When CF<sub>2</sub>C(O)CC(CF<sub>3</sub>)O on the Al/Cu-terminated (101) facet of the θ phase of CuAl<sub>2</sub> is calculated with rev-vdW-DF2, the shortest interfacial O–Al bond, adsorbate O to surface Al is 1.79 Å, the shortest interfacial C–Al bond, adsorbate C to surface Al is 2.13 Å, the shortest interfacial C–Cu bond, adsorbate C to surface Cu is 2.16 Å, the longest O–C bond in the adsorbed species is 1.31 Å, the maximum C-C bond length within the adsorbate is 1.53 Å and the longest C–F bond in the adsorbed species is 1.37 Å. We ran rev-vdW-DF2 on H<sub>2</sub>O on Al/Rh-terminated RhAl(110) in the presence of preadsorbed oxygen (8.9 × 10¹⁴ atoms/cm²) (1.01 nm² cell) (remark: the surface itself rearranges; may include a further rebuilding of the surface) and found that its shortest interfacial O–Al bond, adsorbate O to surface Al is 1.96 Å and its O-H bond length of the adsorbed species is 0.99 Å. When OH adsorbed on hydroxylated α-Al2O3(0001), with 5.1 terminal OH and 5.1 bridging OH per nm² (coverage 0.73 per nm², intact) is calculated with r2SCAN+rVV10 (remark: the gap nearly closes, so it's sensitive to the cell and method; at best metastable, as a reacted form is lower in r2SCAN+rVV10; a bond of the surface opens), the closest bonding distance of adsorbate O to surface Al is 1.75 Å, the shortest O-H···O hydrogen bond length, from surface H to acceptor O is 1.75 Å and the largest change in O-H bond length on adsorption is -0.018 Å.